## one O atom on free-standing monolayer 1H-MoS2 with two S vacancies, one in each face and as close as they can be, at the transition state for passing through
r2SCAN+rVV10 results
remark: bonds of the sheet break open
distance from the midplane of the sheet: 0.00 angstrom
q_Bader(O): -1.15 e
μ_O (PAW sphere): 0.07 μB
distance d(O–Mo) from the guest O to the sheet's closest Mo: 1.97 angstrom
maximum displacement d_max of any atom in the sheet: 0.33 angstrom
host-sheet strain energy E_strain: 1.48 eV

## one Cl atom on free-standing monolayer h-BN with a six-atom pore (one ring) whose 6 edge atoms are each terminated by one H, at the top of the permeation barrier
r2SCAN+rVV10 results
distance from the midplane of the sheet: 1.48 angstrom
q_Bader(Cl): -0.40 e
μ_Cl (PAW sphere): 0.34 μB
distance d(Cl–H) from the guest Cl to the sheet's closest H: 1.93 angstrom
distance d(Cl–B) from the guest Cl to the sheet's closest B: 2.44 angstrom
maximum displacement d_max of any atom in the sheet: 2.34 angstrom

## isolated Sr atom on substrate-free 1H-MoS2 single layer with two side-by-side through-thickness S divacancies, at the top of the penetration barrier
r2SCAN+rVV10 results
distance from the sheet's mid-plane: 0.00 angstrom
q_Bader(Sr): 1.23 e
local magnetic moment on the Sr atom from Hirshfeld partitioning: 0.10 μB
total magnetic moment: 2 μB
minimum Sr–Mo separation: 2.42 angstrom
minimum Sr–S separation: 2.94 angstrom

## one P atom on freestanding h-BN monolayer with a V_B defect having its 3 rim sites occupied by substitutional O, at the top of the permeation barrier
r2SCAN+rVV10 results
remark: bonds of the sheet break open
distance from the midplane of the sheet: 0.23 angstrom
q_Bader(P): 0.63 e
μ_P (PAW sphere): 0.34 μB
distance d(P–O) from the guest P to the sheet's closest O: 1.69 angstrom
distance d(P–B) from the guest P to the sheet's closest B: 1.83 angstrom
maximum displacement d_max of any atom in the sheet: 1.79 angstrom